Simulation summary

Formula & Symmetry & System & Method & Remark & Result \\
\hline
In₂Al₄P₃As₃ & P3m1, trigonal & +1% (0001) biaxial strain & PET-OMAD-S (machine-learned potential) & - & minimum optical phonon frequency ω_min at the Γ point (imaginary modes negative) 33.71 cm⁻¹ \\
ZrAgInAl & Pmmm, orthorhombic & - & PET-MAD-S 1.6 (machine-learned potential) & - & polycrystalline shear modulus in the Voigt-Reuss-Hill approximation 48.09 GPa; polycrystalline Young's modulus (Hill) 122.8 GPa; Poisson's ratio (Voigt–Reuss–Hill average) 0.276; longitudinal acoustic velocity (polycrystalline average) 4.575 km s⁻¹; aggregate shear-wave velocity VS 2.544 km s⁻¹; θD from elastic constants 315.9 K \\
WO₂Cl₂ (tungsten dioxydichloride) & Cmcm, orthorhombic & - & DFT-LDA & - & V/N 19 Å³/atom \\
SrMg₂InSn & I4mm, tetragonal & +5.4% shear, axes [110] and [001] & PET-OMAD-S (machine-learned potential) & - & minimum optical phonon frequency ω_min at the Γ point (imaginary modes negative) 63.37 cm⁻¹ \\
MoCo₆Ga & P4/mmm, tetragonal & - & HSE06 hybrid DFT & - & near-Fermi-level density of states (DOS, window half-width ≈ 0.4 eV) 0.349 states/eV per atom; highest Gamma-point phonon wavenumber of the calculated cell 309.0 cm⁻¹ \\
BaSI & Immm, orthorhombic & - & PET-MAD-S 1.6 (machine-learned potential) & - & V/N 40 Å³/atom \\
AgCoB & P4/nmm, tetragonal & - & DFT-LDA & - & V/N 11 Å³/atom \\
SnAs₂O₆F₂ & P3̄m1, trigonal & - & r2SCAN+D3(BJ) & doubtful & directionally averaged hole effective mass (harmonic mean) 1.930 m₀ \\